DFT results

| formula | space group | case | method | remark | result |
|---|---|---|---|---|---|
| δ-Ni2Si | - | single-crystalline, (100) top surface, in-plane current with I ⟂ [010], specularity parameter p = 0 at all surfaces | r2SCAN + a Boltzmann size-effect model | not checked against measurements; its bulk resistivity comes from a calculation that missed its lab check | electrical resistivity at T = 295 K for a square cross-section interconnect line with 5 nm width 44.1 μΩ-cm; electrical resistivity at T = 295 K for a square cross-section interconnect line with 10 nm width 31.9 μΩ-cm; electrical resistivity at T = 295 K for a square cross-section interconnect line with 20 nm width 25.8 μΩ-cm |
| Ca2Pd3Ge | R-3m | (10-10) top surface, current in that plane and perpendicular to [-12-10], single crystal with fully diffuse surfaces | r2SCAN + a Boltzmann size-effect model | not checked against measurements; its bulk resistivity comes from a calculation that missed its lab check | electrical resistivity at T = 295 K for a square cross-section interconnect line with 5 nm width 30.5 μΩ-cm; electrical resistivity at T = 295 K for a square cross-section interconnect line with 10 nm width 19.8 μΩ-cm; electrical resistivity at T = 295 K for a square cross-section interconnect line with 20 nm width 14.2 μΩ-cm |
| B2 Co1 Mo2 | Immm | single-crystalline, specularity parameter p = 0, average over crystal orientations | PBEsol + a Boltzmann size-effect model | not checked against measurements; its bulk resistivity comes from a calculation that missed its lab check | electrical resistivity at T = 295 K for a square cross-section interconnect line with 5 nm width 41.1 μΩ-cm; electrical resistivity at T = 295 K for a square cross-section interconnect line with 10 nm width 30.0 μΩ-cm; electrical resistivity at T = 295 K for a square cross-section interconnect line with 20 nm width 24.5 μΩ-cm; electrical resistivity at T = 295 K for a square cross-section interconnect line with 50 nm width 21.4 μΩ-cm |
| SrPt3Al2 | P6/mmm | (11-20) top surface, current along [0001], single crystal with fully diffuse surfaces | PBEsol + a Boltzmann size-effect model | not checked against measurements; its bulk resistivity comes from a calculation that missed its lab check; the lattice has imaginary phonons at 295 K in one or more functionals | electrical resistivity at T = 295 K for a square cross-section interconnect line with 5 nm width 11.0 μΩ-cm; electrical resistivity at T = 295 K for a square cross-section interconnect line with 10 nm width 7.99 μΩ-cm; electrical resistivity at T = 295 K for a square cross-section interconnect line with 20 nm width 6.50 μΩ-cm |
| Ru2 Si1 | Pnma | single-crystalline, specularity parameter p = 0, average over crystal orientations | r2SCAN with spin–orbit coupling + a Boltzmann size-effect model | not checked against measurements; its bulk resistivity comes from a calculation that missed its lab check | electrical resistivity at T = 295 K for a square cross-section interconnect line with 5 nm width 77.7 μΩ-cm; electrical resistivity at T = 295 K for a square cross-section interconnect line with 10 nm width 62.4 μΩ-cm; electrical resistivity at T = 295 K for a square cross-section interconnect line with 20 nm width 55.0 μΩ-cm; electrical resistivity at T = 295 K for a square cross-section interconnect line with 50 nm width 50.8 μΩ-cm |
| Al1 Au1 | P21/m | J ∥ [001] on (110), single crystal, Fuchs-Sondheimer-type diffuse surfaces with p = 0 | r2SCAN + a Boltzmann size-effect model | not checked against measurements; its bulk resistivity comes from a calculation that missed its lab check | electrical resistivity at T = 295 K for a square cross-section interconnect line with 5 nm width 19.8 μΩ-cm; electrical resistivity at T = 295 K for a square cross-section interconnect line with 10 nm width 13.9 μΩ-cm; electrical resistivity at T = 295 K for a square cross-section interconnect line with 20 nm width 10.9 μΩ-cm |
| Ni2 Si2 Y1 | I4/mmm | single-crystalline, (101) top surface, in-plane current with I ⟂ [010], specularity parameter p = 0 at all surfaces | r2SCAN + a Boltzmann size-effect model | not checked against measurements; its bulk resistivity comes from a calculation that missed its lab check | electrical resistivity at T = 295 K for a square cross-section interconnect line with 5 nm width 28.8 μΩ-cm; electrical resistivity at T = 295 K for a square cross-section interconnect line with 10 nm width 20.8 μΩ-cm; electrical resistivity at T = 295 K for a square cross-section interconnect line with 20 nm width 16.8 μΩ-cm |
| B33 ZrAl | - | J ∥ [100] on (010), single crystal, Fuchs-Sondheimer-type diffuse surfaces with p = 0 | r2SCAN + a Boltzmann size-effect model | not checked against measurements; its bulk resistivity comes from a calculation that missed its lab check | electrical resistivity at T = 295 K for a square cross-section interconnect line with 5 nm width 25.9 μΩ-cm; electrical resistivity at T = 295 K for a square cross-section interconnect line with 10 nm width 21.4 μΩ-cm; electrical resistivity at T = 295 K for a square cross-section interconnect line with 20 nm width 19.2 μΩ-cm |